Simulation summary

We ran LDA on monoclinic Ga₂PAs in Pm (Pm-ordered, unlike-pair fraction 56%) and found that its lattice constant a is 6.738 Å, its lattice constant b is 3.891 Å, its lattice constant c is 9.524 Å, its density is 4.894 g/cm³, its mean distance to the nearest neighbour is 2.360 Å and its β of the conventional cell is 90.02 °.
When trigonal HfZrTiSe₆ in P3m1 is calculated with PBE+D3(BJ), the lattice constant a is 3.651 Å, the lattice constant c is 17.90 Å, the density is 6.363 g/cm³ and the mean distance to the nearest neighbour is 2.634 Å.
When TiGeSi in C2/c (+0.5% uniaxial strain along [100]) is calculated with PBE, the lattice constant a is 4.958 Å, the lattice constant b is 8.464 Å, the lattice constant c is 4.998 Å, the density is 5.410 g/cm³, the mean distance to the nearest neighbour is 2.590 Å and the shortest distance from Si to its first shell of neighbours is 2.581 Å.
We ran PBE on cubic perovskite SrTiO₃ and found that its lattice constant a is 3.942 Å, its density is 4.972 g/cm³ and its mean distance to the nearest neighbour is 2.134 Å. When SrTiO3 (Pm-3m) is measured, a = 3.904 Å (cubic perovskite) and the density is 5.12 g/cm³ (tausonite, cubic perovskite).
When Ho2GdNi2Ga9 in Immm is calculated with PBE+U, the lattice constant a is 4.167 Å, the lattice constant b is 9.844 Å and the lattice constant c is 12.14 Å.
When hexagonal TlSe in P6₃/mmc is calculated with r²SCAN, the lattice constant a is 5.126 Å, the lattice constant c is 5.848 Å, the density is 7.072 g/cm³, the mean distance to the nearest neighbour is 2.924 Å, the shortest distance from Se to its first shell of neighbours is 2.924 Å and the longest distance from Se to its first shell of neighbours is 2.959 Å. Experimentally, TlSe (tetragonal, I4/mcm) has a density of 8.2 g/cm³.
We ran PBEsol on orthorhombic PdNiSi₂ in Pmc2₁ (+2% uniaxial strain parallel to [001]) and found that its lattice constant a is 3.322 Å, its lattice constant b is 5.844 Å, its lattice constant c is 5.453 Å, its density is 6.941 g/cm³, its mean distance to the nearest neighbour is 2.330 Å and its shortest distance from Pd to its first shell of neighbours is 2.405 Å.
When tetragonal Sr₂RuSnO₆ in I4/m (external pressure of 5 GPa) is calculated with PBEsol, the lattice constant a is 5.519 Å, the lattice constant c is 8.051 Å, the density is 6.649 g/cm³, the mean distance to the nearest neighbour is 2.087 Å, the shortest distance from O to its first shell of neighbours is 1.973 Å and the longest distance from O to its first shell of neighbours is 2.052 Å.
When tetragonal BaAgNiP₂ in I4̄m2 is calculated with PBEsol, the lattice constant a is 4.115 Å, the lattice constant c is 11.53 Å, the density is 6.223 g/cm³ and the mean distance to the nearest neighbour is 2.592 Å.
When Na2Ba2H3F3 in P-4m2 (at 12 GPa) is calculated with PBEsol, the lattice constant a is 3.963 Å, the lattice constant c is 7.873 Å, the density is 5.112 g/cm³, the mean distance to the nearest neighbour is 2.113 Å, the shortest distance from F to its first shell of neighbours is 1.986 Å and the longest distance from F to its first shell of neighbours is 2.041 Å.
We ran PBE on TaNbC2 in P-6m2 and found that its lattice constant a is 3.145 Å, its lattice constant c is 10.73 Å, its density is 10.76 g/cm³ and its mean distance to the nearest neighbour is 2.227 Å.
When monoclinic Ga₃Al₃Sb₃Bi₂As in Cm (external pressure of 4.5 GPa) is calculated with PBE, the lattice constant a is 7.393 Å, the lattice constant b is 12.81 Å, the lattice constant c is 7.389 Å, the density is 5.775 g/cm³, the mean distance to the nearest neighbour is 2.555 Å and the shortest distance from Al to its first shell of neighbours is 2.439 Å.
We ran PBE on trigonal AlSbO₄ in P3₁21 (under biaxial strain of +3% in the (0001) plane) and found that its lattice constant a is 5.494 Å, its lattice constant c is 11.87 Å, its density is 3.416 g/cm³, its mean distance to the nearest neighbour is 1.793 Å, its shortest distance from Sb to its first shell of neighbours is 1.886 Å and its longest distance from Sb to its first shell of neighbours is 1.893 Å.
When a sheet of GeSb2Te4 is calculated with PBE, the lattice constant a is 4.295 Å, the mean distance to the nearest neighbour is 3.007 Å, the height between the outermost atoms is 10.87 Å, the shortest distance from Ge to its first shell of neighbours is 3.008 Å and the longest distance from Ge to its first shell of neighbours is 3.008 Å.
We ran PBE on AuIn4 in Ccce and found that its lattice constant a is 6.423 Å, its lattice constant b is 12.39 Å, its lattice constant c is 6.547 Å, its density is 8.369 g/cm³, its mean distance to the nearest neighbour is 2.903 Å and its shortest distance from Au to its first shell of neighbours is 2.903 Å.
We ran PBE on tetragonal Ga₃Al₂As₅ in I4̄m2 and found that its lattice constant a is 4.066 Å, its lattice constant c is 28.65 Å, its density is 4.471 g/cm³ and its mean distance to the nearest neighbour is 2.485 Å.